First-principles data

We ran ωB97X-D3(BJ) on gaseous GaCl(OiPr) (name: chloro(isopropoxo)gallium) and found that its Ga-Cl distance is 2.161 Å, its Ga-O distance is 1.793 Å and its Cl-Ga-O angle is 114 degrees.

When perovskite SrTiO3:Zr (1 Zr_Ti per 4 f.u.) ((001) film at -3% biaxial strain, space group P4) is calculated with r2SCAN+rVV10 (remark: not checked against measurements; for one orientation of the dopants), the mean bond length of Sr is 2.690 Å, the shortest bond of Sr is 2.527 Å, the effective coordination number of Sr is 10.2, the largest displacement of Sr from its ideal site is 0.13 Å, the mean bond length of Zr is 2.058 Å and the shortest bond of Zr is 2.039 Å.

When polar orthorhombic Hf0.5Zr0.5O2 whose cation sites are 6.25% La and 3.12% Ge, with 1.56% of the O sites vacant to compensate (stress-free, one quasi-random Zr15Hf14La2GeO63 cell, uniform polarization reversal through the tetragonal structure) is calculated with r2SCAN+rVV10 (remark: this method missed its lab check; includes an atom's hop to another site; real films switch at far lower fields), the intrinsic coercive field from the path's steepest slope (forward) is 19.2 MV/cm and the intrinsic coercive field from the path's steepest slope (backward) is 7.0 MV/cm.

We ran LDA on polar orthorhombic (Pca21) ZrO2 with Ge on 6.25% of the cation sites ((111) film at -2% biaxial strain, one quasi-random Zr30Ge2O64 cell, single domain, axis 1 the long one and 3 along the polarization as counted from fluorite) (remark: not checked against measurements) and found that its piezoelectric constant e33 is -3.10 C/m², its piezoelectric constant e31 is -1.89 C/m², its piezoelectric constant e32 is -2.85 C/m², its piezoelectric constant e15 is -0.26 C/m² and its piezoelectric constant e24 is 1.07 C/m².

When the dissociative (e,2e) reaction of gas-phase SnBr2 leading to neutral SnBr and the Br⁺ ion is calculated with r2SCAN-D4//ωB97X-D3(BJ) (remark: not checked against measurements), the thermochemical threshold energy at 0 K is 15.23 eV.

We ran HSE06 (partly with r2SCAN force constants) + T-matrix and Boltzmann transport on Zn on the C site in 4H-SiC (4H polytype, hexagonal (h) C site, neutral, 2 unpaired electrons, 1e20 defects/cm³, averaged over directions) (remark: the same calculation in r2SCAN missed its lab check; leaves out scattering by the defect's spin or reorientation; may not be converged in the phonon mesh; from a small supercell, whose images affect the defect strongly) and found that its lattice thermal conductivity at 300 K (with only the defect's mass change) is 227 W/(m K) and its lattice thermal conductivity at 300 K (with only the defect's force-constant change) is 170 W/(m K).

When a two-atom system of uncharged Fe and Ga in free space (lowest electronic state found, the interaction energy over the bare nuclei's repulsion) is calculated with scalar-relativistic r2SCAN (remark: not checked against measurements), the screening function (1.2 Å apart) is 0.00373, the screening function (1.3 Å apart) is 0.00248, the screening function (1.4 Å apart) is 0.00162, the screening function (1.5 Å apart) is 0.00103, the screening function (1.6 Å apart) is 0.000611 and the screening function (1.8 Å apart) is 0.000117.

When one triplet O2 molecule in bond-switch-generated a-SiO2 of normal density is calculated with r2SCAN+rVV10 (remark: this method missed its lab check on average over such films; the glass is a bond-switching model; the search can miss sites where the gas takes an electron or reacts), the barrier to permeation (highest point of the easiest path through the glass, relative to the free gas, median over 5 cells) is 0.40 eV and the barrier to permeation with zero-point energy (highest point of the easiest path through the glass, relative to the free gas, median over 5 cells) is 0.46 eV.